Calculated properties

Compound; Symmetry; Case; Functional; Remark; Result
amorphous In-Ga-Zn oxide (In:Ga:Zn = 2:1:2); -; "Zn atom (bonded to 6 O; 2.97 Å from the defect) at interstitial H (charge +1; as a hydroxyl; nearest metals Ga at 2.3 Å, Ga at 2.3 Å, Zn at 2.7 Å, In at 2.8 Å and Zn at 3.0 Å)"; r2SCAN; "not checked against measurements; a learned potential made the glass; without the cell's charged background, about 0.2 eV higher per unit of positive charge; with the core hole its sign may differ"; "initial-state Zn 1s core-level binding energy shift relative to the Zn average in the defect-free film -0.18 eV; initial-state Zn 1s core-level binding energy shift relative to the same atom in the defect-free structure 0.07 eV"
O-precovered Ru(0001) (0.25 ML, hcp sites, 2×2); -; "surface Ru atom (bonded to H and 9 Ru; 1.2 Å below the adsorbate-free surface's top heavy atom) beside reacted AlH3(NMe3) (split into C3H11AlN (on O and Ru) and H (on Ru)), coverage 0.99 per nm²"; r²SCAN ΔSCF on r²SCAN+rVV10 geometries; "its lab check passed, but had no case like this; other products may be lower"; "binding energy of the Ru 3d5/2 photoemission line (zero at the Fermi level, calibrated using one measured line) 279.49 eV; Ru 3d5/2 binding energy shift relative to the substrate peak -0.51 eV; initial-state contribution to the substrate-referenced ruthenium 3d5/2 binding-energy shift -0.44 eV; final-state relaxation term in BE(Ru 3d5/2) − BE(substrate Ru 3d5/2) -0.07 eV"
gas-phase reaction AsI3 → AsI2 + I; -; -; ωB97M(2)//PBE0-D3(BJ); -; bond dissociation enthalpy at 298 K 180.7 kJ/mol
diamond cubic Si; Fd-3m; interstitial Ti, charge +1, spin 3/2, about Td symmetry, nucleus: Ti with 10 Si at 2.47 to 2.77 Å, part of the defect and with the most spin; PBEsol on HSE06 geometries; not checked against measurements; CQ(⁴⁷Ti) 0.00 MHz